Computed values

| crystal | symmetry | functional | remark | result |
|---|---|---|---|---|
| B5CaF3O7 | Cmc21 | r²SCAN | signs depend on the cell's orientation | Pockels tensor component r51 (electronic part) 0.75 pm/V; Pockels tensor component r13 (electronic part) 0.73 pm/V; Pockels tensor component r33 (electronic part) -0.60 pm/V; Pockels tensor component r42 (electronic part) -0.28 pm/V; Pockels tensor component r23 (electronic part) -0.31 pm/V |
| alpha-cristobalite O2Si | - | r²SCAN | signs depend on the cell's orientation | Pockels tensor component r41 (electronic part) 0.00 pm/V |
| LaO2SSc | P4mm | r²SCAN | signs depend on the cell's orientation | Pockels tensor component r33 (electronic part) -3.57 pm/V; Pockels tensor component r51 (electronic part) 1.44 pm/V; Pockels tensor component r13 (electronic part) 1.40 pm/V |
| hexagonal BiPO4 | P3121 | r²SCAN | signs depend on the cell's orientation | Pockels tensor component r11 (electronic part) -0.35 pm/V; Pockels tensor component r41 (electronic part) 0.00 pm/V |
| HgZnS2 | Pna21 | r²SCAN | signs depend on the cell's orientation | Pockels tensor component r33 (electronic part) 3.13 pm/V; Pockels tensor component r23 (electronic part) -1.76 pm/V; Pockels tensor component r51 (electronic part) -1.23 pm/V; Pockels tensor component r42 (electronic part) -1.74 pm/V; Pockels tensor component r13 (electronic part) -1.28 pm/V |
| Ag2ZnSiS4 | Pmn21 | r²SCAN | signs depend on the cell's orientation | Pockels tensor component r33 (electronic part) -1.58 pm/V; Pockels tensor component r23 (electronic part) 0.68 pm/V; Pockels tensor component r42 (electronic part) 0.67 pm/V; Pockels tensor component r51 (electronic part) 0.20 pm/V; Pockels tensor component r13 (electronic part) 0.21 pm/V |
| Al2HgS4 | I-4 | r²SCAN | signs depend on the cell's orientation | Pockels tensor component r41 (electronic part) -2.19 pm/V; Pockels tensor component r63 (electronic part) -2.03 pm/V; Pockels tensor component r51 (electronic part) 0.60 pm/V; Pockels tensor component r13 (electronic part) 0.56 pm/V |
| HgS4Zn3 | Pmn21 | r²SCAN | signs depend on the cell's orientation | Pockels tensor component r33 (electronic part) -2.33 pm/V; Pockels tensor component r13 (electronic part) 1.13 pm/V; Pockels tensor component r51 (electronic part) 1.10 pm/V; Pockels tensor component r23 (electronic part) 1.00 pm/V; Pockels tensor component r42 (electronic part) 0.97 pm/V |
| B8O | Cm | r²SCAN | signs depend on the cell's orientation | Pockels tensor component r33 (electronic part) 0.72 pm/V; Pockels tensor component r23 (electronic part) -0.58 pm/V; Pockels tensor component r42 (electronic part) -0.60 pm/V; Pockels tensor component r62 (electronic part) 0.26 pm/V; Pockels tensor component r31 (electronic part) -0.23 pm/V; Pockels tensor component r53 (electronic part) -0.23 pm/V |
| C3Sr2 | Fdd2 | r²SCAN | signs depend on the cell's orientation | Pockels tensor component r33 (electronic part) 3.13 pm/V; Pockels tensor component r42 (electronic part) 2.84 pm/V; Pockels tensor component r23 (electronic part) 2.33 pm/V; Pockels tensor component r13 (electronic part) 0.45 pm/V; Pockels tensor component r51 (electronic part) 0.68 pm/V |
| GeLi8O6 | P63cm | r²SCAN | signs depend on the cell's orientation | Pockels tensor component r33 (electronic part) 0.09 pm/V; Pockels tensor component r13 (electronic part) -0.21 pm/V; Pockels tensor component r51 (electronic part) -0.21 pm/V |
| CeHf3O8 | P1 | r²SCAN | signs depend on the cell's orientation | Pockels tensor component r32 (electronic part) -0.77 pm/V; Pockels tensor component r22 (electronic part) 1.61 pm/V; Pockels tensor component r12 (electronic part) -0.55 pm/V; Pockels tensor component r11 (electronic part) -1.12 pm/V; Pockels tensor component r33 (electronic part) 0.10 pm/V; Pockels tensor component r43 (electronic part) -0.77 pm/V |